Calculations on Y3Pd3Zn8 in Immm, orthorhombic with r²SCAN yield a NN Zn–Zn separation of 2.53 angstrom, a minimum palladium–zinc bond distance d_min of 2.60 angstrom and a minimum yttrium–zinc bond distance d_min of 2.98 angstrom.
Calculations on K2CuMnBr6 in I4/m, tetragonal with r²SCAN+U+rVV10 yield a minimum copper–bromine bond distance d_min of 2.44 angstrom, a minimum manganese–bromine bond distance d_min of 2.59 angstrom and a minimum potassium–bromine bond distance d_min of 3.38 angstrom.